Formula & Method & Remark & Result \\
\hline
film of monoclinic NbAs$_2$(001) on orthorhombic SrZrO$_3$(001) & r2SCAN+rVV10 & this method failed a lab check: work of separation & work per unit area to separate the interface into two free surfaces 1.97 J/m^2 \\
LiGaO$_2$(010)/Al$_3$Sc(111) interface & r2SCAN+rVV10 with HSE06 band edges & - & electron Schottky barrier 0.99 eV \\
film of tetragonal YSi$_2$(001) on hexagonal WSe$_2$(0001) & r2SCAN+rVV10 & - & shortest interfacial contact distance 3.15 Å; interfacial dipole shift 0.20 eV \\
YOF(0001)/Ir(001) interface & r2SCAN+rVV10 & this method failed a lab check: a work of adhesion's change between two substrates & reversible work per unit area to separate the interface into two free surfaces 0.55 J/m^2; work of adhesion (capped at twice the metal surface energy) 0.55 J/m^2; equilibrium wetting angle θ$_{eq}$ 148 ° \\
orthorhombic Ag$_2$SiO$_3$(001)/cubic Ag$_2$O(110) heterointerface & r2SCAN+rVV10 with HSE06 band edges & - & VBO (Ag$_2$SiO$_3$ − Ag$_2$O) -0.54 eV; CBO (Ag$_2$SiO$_3$ − Ag$_2$O) 0.45 eV \\
film of spinel ZnRh$_2$O$_4$(110) on cubic CdSe(110) & r2SCAN+rVV10 & - & work per unit area to separate the interface into two free surfaces 1.87 J/m^2; shortest interfacial contact distance 2.15 Å; interfacial dipole shift -0.06 eV \\
Sr-ended SrVO$_3$(001)/Cr(110) interface & r2SCAN+rVV10 & the interface didn't stay intact & interface spacing 1.48 Å \\
Pnma YF3(010) on I-42m Cu2ZnGeS4(110) & r2SCAN+rVV10 with HSE06 band edges & - & VBO (YF$_3$ − Cu$_2$ZnGeS$_4$) -4.97 eV; CBO (YF$_3$ − Cu$_2$ZnGeS$_4$) 3.68 eV \\